{"formula": "amorphous Ga₃₀.₄Al₉.₆O₆₀", "xc": "r2SCAN+rVV10", "remark": "a learned potential made the glass", "density ρ [g cm⁻³]": 4.850, "elastic modulus [GPa]": 128, "cation coordination number (mean)": 4.59, "avg. bond length [Å]": 1.874, "formation energy [eV per atom]": -2.30}
{"formula": "a-Al2O3-SiO2-P2O5 (41.3 mol% SiO2 and 15.1 mol% P2O5, balance Al2O3)", "xc": "r2SCAN+rVV10", "remark": "a learned potential made the glass", "density ρ [g cm⁻³]": 2.688, "elastic modulus [GPa]": 94.9, "cation coordination number (mean)": 4.25, "avg. bond length [Å]": 1.702, "formation energy [eV per atom]": -2.96}
{"formula": "amorphous Hf45La39Zr16 oxide", "xc": "r2SCAN+rVV10", "remark": "a learned potential made the glass", "density ρ [g cm⁻³]": 7.449, "elastic modulus [GPa]": 118, "cation coordination number (mean)": 6.54, "avg. bond length [Å]": 2.273, "formation energy [eV per atom]": -3.75}
{"formula": "amorphous Hf91Zr9 oxynitride with 7% N", "xc": "r2SCAN+rVV10", "remark": "a learned potential made the glass", "density ρ [g cm⁻³]": 9.253, "elastic modulus [GPa]": 154, "cation coordination number (mean)": 6.36, "avg. bond length [Å]": 2.115, "formation energy [eV per atom]": -3.57}
{"formula": "amorphous Hf₂₃Al₁₂.₄O₆₄.₆", "xc": "r2SCAN+rVV10", "remark": "a learned potential made the glass", "density ρ [g cm⁻³]": 7.683, "elastic modulus [GPa]": 156, "cation coordination number (mean)": 5.75, "avg. bond length [Å]": 2.020, "formation energy [eV per atom]": -3.56}
{"formula": "amorphous GeSiSbSe (atomic ratio Ge:Si:Sb:Se = 10:7:10:73)", "xc": "a learned potential", "density ρ [g cm⁻³]": 4.136, "atomic number density [atoms/nm³]": 31.51}
{"formula": "amorphous Zr₁₄.₅La₁₁.₅Al₁₁.₁O₆₂.₉", "xc": "r2SCAN+rVV10", "remark": "a learned potential made the glass", "density ρ [g cm⁻³]": 5.199, "elastic modulus [GPa]": 121, "cation coordination number (mean)": 6.00, "avg. bond length [Å]": 2.193, "formation energy [eV per atom]": -3.58}
{"formula": "amorphous Si–O–N (35.2 at.% Si, 53.8 at.% O and 11 at.% N)", "xc": "r2SCAN+rVV10", "remark": "a learned potential made the glass", "density ρ [g cm⁻³]": 2.413, "elastic modulus [GPa]": 99.0, "cation coordination number (mean)": 3.98, "avg. bond length [Å]": 1.646, "formation energy [eV per atom]": -2.57}
{"formula": "amorphous Ge15S85", "xc": "a learned potential", "density ρ [g cm⁻³]": 2.222, "atomic number density [atoms/nm³]": 35.09, "average number of nearest neighbors per atom": 2.302}
{"formula": "amorphous Mo₃Si₂", "xc": "DFT-r2SCAN", "remark": "a learned potential made the glass", "density ρ [g cm⁻³]": 7.778, "average number of nearest neighbors per atom": 12.2, "avg. bond length [Å]": 2.767, "formation energy [eV per atom]": -0.114}
{"formula": "amorphous In₃₃Sn₅.₈O₆₁.₂", "xc": "r2SCAN+rVV10", "remark": "a learned potential made the glass", "density ρ [g cm⁻³]": 6.937, "elastic modulus [GPa]": 114, "cation coordination number (mean)": 5.80, "avg. bond length [Å]": 2.153, "formation energy [eV per atom]": -1.79}
{"formula": "amorphous Sb17Te83", "xc": "r2SCAN+rVV10", "remark": "a learned potential made the glass", "density ρ [g cm⁻³]": 5.822, "elastic modulus [GPa]": 20.3, "average number of nearest neighbors per atom": 2.49, "avg. bond length [Å]": 2.892, "formation energy [eV per atom]": 0.0739}
{"formula": "amorphous Ti₁₆.₇Ta₁₄.₂O₆₉", "xc": "r2SCAN+rVV10", "remark": "a learned potential made the glass", "density ρ [g cm⁻³]": 5.966, "elastic modulus [GPa]": 107, "cation coordination number (mean)": 5.60, "avg. bond length [Å]": 1.948, "formation energy [eV per atom]": -3.15}
{"formula": "amorphous SiTeSe (atomic ratio Si:Te:Se = 30:59:11)", "xc": "r2SCAN+rVV10", "remark": "a learned potential made the glass", "density ρ [g cm⁻³]": 4.359, "elastic modulus [GPa]": 16.3, "average number of nearest neighbors per atom": 2.63, "avg. bond length [Å]": 2.524, "formation energy [eV per atom]": -0.0393}
{"formula": "amorphous GaSiTe (atomic ratio Ga:Si:Te = 30:11:59)", "xc": "r2SCAN+rVV10", "remark": "a learned potential made the glass", "density ρ [g cm⁻³]": 4.992, "elastic modulus [GPa]": 28.5, "average number of nearest neighbors per atom": 3.10, "avg. bond length [Å]": 2.623, "formation energy [eV per atom]": -0.197}
{"formula": "amorphous Ti₁₃.₃Nb₃.₆Bi₂.₇Te₁₃.₆O₆₆.₈", "xc": "r2SCAN+rVV10", "remark": "a learned potential made the glass", "density ρ [g cm⁻³]": 5.048, "elastic modulus [GPa]": 64.0, "cation coordination number (mean)": 4.91, "avg. bond length [Å]": 1.979, "formation energy [eV per atom]": -2.22}
{"formula": "amorphous Hf₈.₉Ta₈.₉La₇.₃Te₇.₉O₆₆.₉", "xc": "r2SCAN+rVV10", "remark": "a learned potential made the glass", "density ρ [g cm⁻³]": 7.122, "elastic modulus [GPa]": 74.7, "cation coordination number (mean)": 5.80, "avg. bond length [Å]": 2.146, "formation energy [eV per atom]": -2.93}
{"formula": "amorphous Hf₂₆.₂Mg₈.₄Y₁.₈O₆₃.₆", "xc": "r2SCAN+rVV10", "remark": "a learned potential made the glass", "density ρ [g cm⁻³]": 8.176, "elastic modulus [GPa]": 146, "cation coordination number (mean)": 5.99, "avg. bond length [Å]": 2.098, "formation energy [eV per atom]": -3.60}
{"formula": "amorphous Si₁₃.₉Ta₁₀.₁Zr₇.₆O₆₈.₄", "xc": "r2SCAN+rVV10", "remark": "a learned potential made the glass", "density ρ [g cm⁻³]": 4.690, "elastic modulus [GPa]": 79.3, "cation coordination number (mean)": 4.96, "avg. bond length [Å]": 1.872, "formation energy [eV per atom]": -3.12}
{"formula": "amorphous AsSbSe (atomic ratio As:Sb:Se = 50:14:36)", "xc": "r2SCAN+rVV10", "remark": "a learned potential made the glass", "density ρ [g cm⁻³]": 4.827, "elastic modulus [GPa]": 18.6, "average number of nearest neighbors per atom": 2.66, "avg. bond length [Å]": 2.522, "formation energy [eV per atom]": -0.00306}
{"formula": "amorphous As27Ge6Te54.9Se12.1", "xc": "a learned potential", "density ρ [g cm⁻³]": 5.205, "atomic number density [atoms/nm³]": 30.08, "average number of nearest neighbors per atom": 2.508}
{"formula": "amorphous GeTeSe (atomic ratio Ge:Te:Se = 28:62:10)", "xc": "r2SCAN+rVV10", "remark": "a learned potential made the glass", "density ρ [g cm⁻³]": 5.264, "elastic modulus [GPa]": 18.9, "average number of nearest neighbors per atom": 2.62, "avg. bond length [Å]": 2.641, "formation energy [eV per atom]": 0.0289}
{"formula": "amorphous GeSbSe (atomic ratio Ge:Sb:Se = 28:12:60)", "xc": "r2SCAN+rVV10", "remark": "a learned potential made the glass", "density ρ [g cm⁻³]": 4.652, "elastic modulus [GPa]": 20.4, "average number of nearest neighbors per atom": 2.68, "avg. bond length [Å]": 2.469, "formation energy [eV per atom]": -0.181}
{"formula": "amorphous Ge37As24Te39", "xc": "r2SCAN+rVV10", "remark": "a learned potential made the glass", "density ρ [g cm⁻³]": 5.294, "elastic modulus [GPa]": 29.6, "average number of nearest neighbors per atom": 3.00, "avg. bond length [Å]": 2.601, "formation energy [eV per atom]": 0.0803}